Simulation summary

Formula; Case; Theory; Remark; Δ(E_vac − E_VBM) relative to the bare film (bulk VBM, mean of the two faces) [eV]
antipolar Pbca ZrO2 (100) slab in vacuum (6 cation layers); hkl in the 10.1 × 5.3 × 5.1 Å cell setting, NH-for-O substitution at 1 per 27 Å² on each face; HSE06 on r2SCAN+rVV10 geometries; "not checked against measurements; the bare film is only metastable; sensitive to the arrangement of H"; -0.85
T-phase (P42/nmc) Hf0.5Zr0.5O2 (100) film with 8 layers of metal ions and vacuum on both sides; 1 NH3 adsorbed on each side of the slab per 37 Å² cell, Hf and Zr on alternating planes, indexed to a 3.6 × 3.6 × 5.2 Å bulk cell; one-shot HSE06 on r2SCAN+rVV10 orbitals and geometries; "not checked against measurements; the bare film is only metastable; it may have no barrier to the lower form; sensitive to the arrangement of H; only metastable"; -0.89